Calculated properties

tetragonal SnO, V_{Sn}-F_{O} complex, charge -1, atom: Sn with 3 O at 2.09 to 2.26 Å and 1 F at 2.34 Å, 2.3 Å from the defect | PBEsol ΔSCF on r2SCAN geometries (remark: such values missed their lab check, which had only other elements) | change in tin 3d binding energy from its perfect-crystal value -0.15 eV
P21/c Hf0.5Zr0.5O2 with 3.12% of the cations replaced by Mg and 6.25% by Ta, unstressed, disorder represented by a single Zr15Hf14Ta2MgO64 quasirandom cell | HSE06 on r2SCAN+rVV10 geometries (remark: not checked against measurements) | highest occupied state relative to that of the ferroelectric Pca2_1 phase (anion alignment) 0.00 eV | conduction band minimum relative to that of the polar Pca21 phase (aligned at the anions) -0.13 eV
Nb single atom on a free-standing 1H-WSe2 monolayer with a single O-for-Se substitution in the top Se layer | rev-vdW-DF2 on r2SCAN+rVV10 geometries (remark: the same calculation in r2SCAN+rVV10 missed its lab check; the highest hop lies on one face, not in the crossing) | energy at the penetration transition state, referenced to the free atom -1.82 eV | energy at the top of the pass-through path measured from the adatom state on the pristine monolayer 0.16 eV
CH2CHCHCH2-precovered Ru(0001) (2.0 CH2CHCHCH2 per nm²) with adsorbed CH3CH2OH, A = 1.02 nm² | rev-vdW-DF2 | net adsorbate charge (Bader partitioning of the electron density) -0.05 e | Δφ on adsorption -0.31 eV | highest harmonic wavenumber of the adsorbate 3292 cm^-1
MoO2(acac)2 adsorbed on Mo(110) precovered with 4.6 O per nm², 1.75 nm² cell, acac: acetylacetonate | rev-vdW-DF2 (remark: this method missed its lab check on clean surfaces; an adsorbed state may be short-lived) | shift in adsorption energy vs. the clean surface (positive if weaker) 0.48 eV
gaseous ScCl2(NHtBu), name: (tert-butylamido)dichloroscandium | binary-encounter-Bethe (BEB) theory on Hartree-Fock orbitals with an ωB97M-V threshold (remark: not checked against measurements) | total electron-impact ionization cross section at 10 eV 0.118 Å² | total electron-impact ionization cross section at 12 eV 0.404 Å² | total electron-impact ionization cross section at 15 eV 2.49 Å² | total electron-impact ionization cross section at 20 eV 7.54 Å² | total electron-impact ionization cross section at 30 eV 14.6 Å² | total electron-impact ionization cross section at 50 eV 20.5 Å²
a-In-Zn-O (cation ratio In:Zn = 1:2), In atom (bonded to 5 O; to 6 O without the defect; 3.80 Å from the defect) at interstitial H (charge -1; as H on metal; nearest metals Zn at 1.7 Å, Zn at 1.8 Å, In at 2.9 Å, Zn at 3.0 Å and Zn at 3.2 Å) | r2SCAN meta-GGA (remark: not checked against measurements; a learned potential made the glass; usually not the lowest form at this charge; without the cell's charged background, about 0.2 eV higher per unit of positive charge; with the core hole its sign may differ) | initial-state In 1s core-level shift (CLS) from the mean In binding energy in the defect-free film 0.17 eV | defect-induced initial-state shift in the In 1s binding energy of the same atom 0.02 eV
a-Ga-Zn-O (cation ratio Ga:Zn = 1:5), O atom (bonded to 4 Zn; 3.52 Å from the defect) at interstitial H (charge -1; as H on metal; nearest metals Zn at 1.6 Å, Zn at 1.8 Å, Zn at 3.0 Å, Zn at 3.0 Å and Zn at 3.2 Å) | r2SCAN meta-GGA (remark: not checked against measurements; a learned potential made the glass; usually not the lowest form at this charge; without the cell's charged background, about 0.2 eV higher per unit of positive charge; with the core hole its sign may differ) | initial-state O 1s core-level shift (CLS) from the mean O binding energy in the defect-free film -0.31 eV | defect-induced initial-state shift in the O 1s binding energy of the same atom -0.23 eV